the gas-phase reaction Ca(dmap)2 + H2O → Ca(OH)(dmap) + Hdmap, dmap: 1-dimethylamino-2-propoxo; transition-state theory on r²SCAN-D4//PBE0-D3(BJ) (remark: not checked against measurements; the saddle lies below the separated products; the reactants first form a complex; the barrier from the reactants' complex may be much higher); log10 of the effective first-order rate constant in s⁻¹ for 100 Pa of coreactant at 200 °C 3.9; log10 of the effective first-order rate constant in s⁻¹ for 100 Pa of coreactant at 300 °C 4.8; log10 of the effective first-order rate constant in s⁻¹ for 100 Pa of coreactant at 400 °C 5.4
gas-phase dissociation HfMeCl2 → HfMeCl + Cl; B2GP-PLYP-D3(BJ)//ωB97X-D3(BJ) (remark: not checked against measurements); bond dissociation energy at 0 K 5.30 eV
4-layer stack of BN in Ab Bc Ca Ac stacking, sites lettered from the bottom, anions in capitals; rev-vdW-DF2 (remark: not checked against measurements); valence band edge E_v relative to the vacuum above the top surface -5.759 eV; conduction band edge E_c relative to the vacuum level on the upper side -1.740 eV
gas-phase EI fragmentation CClBr2I + e⁻ → [CClBrI]⁺ + Br + 2e⁻; PBE0-D3(BJ)//ωB97X-D3(BJ); reaction threshold energy from thermochemistry at 0 K 9.89 eV